Calculations on Co1 O8 Pt3 (#166) with HSE yield a calculated direct gap E_g^dir of 2.16 eV and a calculated band gap with SOC of 2.11 eV.

With r2SCAN+U, we obtain for Ag2MgCrF7 weberite a calculated direct gap E_g^dir of 2.37 eV.